Calculated properties

reaction 1/2 [RuCl2(CO)3]2(g) + HCOOH(g) → Ru(s) + CO2(g) + 3 CO(g) + 2 HCl(g) by optB88-vdW//rev-vdW-DF2 (remark: this method missed its lab check, putting depositions too far uphill) => electronic reaction energy ΔE_r 3.23 eV, free energy change of the reaction at 200 °C, 1 bar of each gas -0.17 eV, free energy change of the reaction at 300 °C, 1 bar of each gas -0.79 eV, free energy change of the reaction at 400 °C, 1 bar of each gas -1.41 eV
aqueous Si-Sn scission with HF as the etching species (Si(OH)3-SnH3 cluster for SiGeSn), with 3 extra explicit water molecules and 1 M etchant, via an associative route by ωB97M-V/SMD//B3LYP-D4 (remark: this method missed its lab check) => ΔG‡ component at 25 °C from the electronic energy in vacuum -2.9 kJ/mol, continuum solvation term of the activation Gibbs energy ΔG‡ at 25 °C -4.2 kJ/mol, zero-point vibrational energy (ZPVE) contribution to the Gibbs energy of activation at 25 °C 8.8 kJ/mol, ΔH‡_thermal (25 °C, excl. ZPE) -0.9 kJ/mol, entropic contribution (−TΔS‡) to the Gibbs free energy of activation at 25 °C 52.2 kJ/mol